At the r²SCAN ΔSCF on r²SCAN+rVV10 geometries level, a C atom (bonded to 3 H and N; one of 2 alike) of intact adsorbed AlH3(NEtMe2) on clean Cu(111) (adsorbate coverage of 1.14 per nm²) (remark: not checked against measurements; at best metastable, as a reacted form is lower) shows an initial-state part of the C 1s shift (relative to C bonded to 3 H and N in gaseous AlH3(NEtMe2), after adding the adsorbate-free surface's work function) of 1.37 eV. At the r²SCAN ΔSCF on r²SCAN+rVV10 geometries level, a C atom (in C3H9Si; bonded to 3 H and Si; one of 3 alike) of the adsorbed product of the step O-H* + SiMe3(NMe2) → O-SiMe3* + HNMe2 on trimethylsilylated α-cristobalite SiO2(101) (2.4 OSiMe3/nm², 2.4 OH/nm²) (adsorbate coverage of 0.61 per nm²) (remark: not checked against measurements; one of several forms of this termination; the product may have lower forms) shows a ΔBE_initial(C 1s) vs. C bonded to 3 H and Si in SiMe3(NMe2)(g) of -0.08 eV. According to r²SCAN ΔSCF on r²SCAN+rVV10 geometries, a C atom (bonded to H, C and N; C-C 1.36 Å, C-N 1.38 Å) of intact adsorbed pyrrole on pristine p(2×2)-reconstructed Ge(100) with buckled dimers (adsorbate coverage of 0.78 per nm²) (remark: not checked against measurements) has an initial-state part of the C 1s shift (relative to C bonded to H, N and C in gaseous pyrrole) of 1.65 eV. At the r²SCAN ΔSCF on r²SCAN+rVV10 geometries level, a C atom (in CHO2; bonded to H and 2 O) of reacted HCOOH (split into CHO2 (on La) and H (on O)) on unfunctionalized (0001) face of hexagonal La2O3 (adsorbate coverage of 0.83 per nm²) (remark: not checked against measurements; other products may be lower) shows an initial-state C 1s core-level shift vs. C bonded to H and 2 O in gas-phase HCOOH of -0.70 eV. According to r²SCAN ΔSCF on r²SCAN+rVV10 geometries, a C atom (bonded to H, N and C; one of 2 alike) of intact adsorbed pyridine on bare alpha-Al2O3 (1-102) (adsorbate coverage of 0.82 per nm²) (remark: not checked against measurements) has an initial-state part of the C 1s shift (relative to C bonded to H, N and C in gaseous pyridine) of 1.38 eV. According to r²SCAN ΔSCF, a nearest-neighbor C_O–Al_Zr pair in m-zirconium oxide (charge +3, on the O site with 3 Zr at 2.05 to 2.16 Å, atom: C with 2 O at 1.27 to 1.32 Å and 1 Al at 1.94 Å, part of the defect) (remark: such values missed their lab check) has an initial-state term of ΔEB(C 1s) (reference: interstitial C, defect charge +4) of -3.31 eV. At the PBEsol ΔSCF on HSE06 geometries level, a C atom (bonded to 3 Si at 1.78 to 1.81 Å; 2.0 Å from the defect's centre; 5.4 Å into the 4H-SiC from the interface) at a Si vacancy (charge -2; spin moment 2 μB; 3.8 Å into the 4H-SiC from the interface) in a stack of SiO2 on (11-20) 4H-SiC (remark: atoms' shifts narrowly missed their lab check; one small model of the interface) shows a C 1s binding-energy shift excluding final-state screening, vs. the same atom with no defect of -1.59 eV and a ΔEB^final(C 1s), screening term only, vs. the same atom without the defect of -0.73 eV. According to r²SCAN ΔSCF on r²SCAN+rVV10 geometries, a C atom (in C5HF6O2; bonded to 3 F and C; C-F 1.31 to 1.47 Å, C-C 1.50 Å) of reacted hexafluoroacetylacetone (enol) (split into C5HF6O2 (on Ga and N) and H (on N)) on GaN(10-10) (clean surface) (adsorbate coverage of 1.01 per nm²) (remark: not checked against measurements; other products may be lower) has an initial-state part of the C 1s shift (relative to C bonded to 3 F and C in gaseous Hhfac, 1.34, 1.34, 1.34 and 1.52 Å from its heavy neighbours) of -0.08 eV.